First-principles data

Calculations on the sodium nickel uranium sulfide NaNiUS4 (space group #11) with r2SCAN meta-GGA yield an avg. Bader vol. (Na) of 9.9 Å³, an avg. Bader vol. (Ni) of 11.9 Å³, an avg. Bader vol. (U) of 18.5 Å³ and an avg. Bader vol. (S) of 26.3 Å³.
With r2SCAN meta-GGA, we obtain for Rb2CoTe3O12 (space group #166) an avg. Bader vol. (Rb) of 26.2 Å³, an avg. Bader vol. (Co) of 6.7 Å³, an avg. Bader vol. (Te) of 8.5 Å³ and an avg. Bader vol. (O) of 13.7 Å³.
With r2SCAN+rVV10, we obtain for Ba3SrNi (space group Cc) an avg. Bader vol. (Ba) of 49.2 Å³, an avg. Bader vol. (Sr) of 57.7 Å³ and an avg. Bader vol. (Ni) of 42.1 Å³.
With r2SCAN meta-GGA, we obtain for La2CeCuS5 (space group Cmc21) an avg. Bader vol. (La) of 20.8 Å³, an avg. Bader vol. (Ce) of 19.7 Å³, an avg. Bader vol. (Cu) of 13.1 Å³ and an avg. Bader vol. (S) of 26.3 Å³.